Simulation summary

At the GAM level, CsHgBrI2 (P21/m) shows a volume per atom of 50.6 Å³ per atom.

According to EAM (force field), PdPt3Cu4 (Im-3m, no. 229) has a volume per atom of 12.6 Å³ per atom.